[DFT (LDA)] CaPbPt3O8 (R3m), [11-20] axis strained uniaxially by +3%: strain-induced change in total energy = 5.458 meV atom⁻¹, uniaxial tensile stress (negative in compression) = 4.474 GPa
[Tersoff (force field)] SiGe (Pmma), -1% biaxial strain in the (001) plane: strain-induced change in total energy = 2.033 meV atom⁻¹, average in-plane stress (tensile positive) = -1.543 GPa
[MACE-MPA-0 (machine-learned potential)] B2 osmium monosilicide, [110]–[001] shear strain: +4.5%: strain-induced change in total energy = 5.531 meV atom⁻¹, shear component of the stress tensor = 3.134 GPa
[DFT-PBEsol] vacancy-ordered double perovskite cesium hexachlorotellurate, (001) biaxial strain, ε = +2%: strain-induced change in total energy = 1.305 meV atom⁻¹, average in-plane stress (tensile positive) = 0.315 GPa
[DFT-PBEsol] Na4AgF3Br2 (Immm), -1% uniaxial strain along [010]: strain-induced change in total energy = 0.266 meV atom⁻¹, uniaxial tensile stress (negative in compression) = -0.474 GPa
[MACE-MPA-0 (machine-learned potential)] WC-type niobium mononitride (P-6m2), [0001] axis strained uniaxially by -1%: strain-induced change in total energy = 2.292 meV atom⁻¹, uniaxial tensile stress (negative in compression) = -6.767 GPa
[PET-OMAD-S (machine-learned potential)] Na2ZrWS4 (P-6m2), biaxially strained by +1.5% in the (11-20) plane, cell otherwise fixed: strain-induced change in total energy = 3.680 meV atom⁻¹, average in-plane stress (tensile positive) = 2.102 GPa
[MACE-MPA-0 (machine-learned potential)] ordered Ta0.5Nb0.5As0.5P0.5 (Pmm2), (001) biaxial strain, ε = +0.75%: strain-induced change in total energy = 2.213 meV atom⁻¹, average in-plane stress (tensile positive) = 2.823 GPa